First-principles data

HgSiNAs in P3m1, no. 156; PET-OMAD-S (machine-learned potential); enthalpy of formation 0.1 eV/atom
SnSi₄C in P3m1, no. 156; DFT-PBEsol; enthalpy of formation 0.5 eV/atom
lithium nickel aluminum oxide Li₂NiAlO₄ in C2/m, no. 12; DFT-PBEsol; enthalpy of formation -2.1 eV/atom
intermetallic SmScIr₄ in F4̄3m, no. 216; PET-OMat-S (machine-learned potential); enthalpy of formation -0.7 eV/atom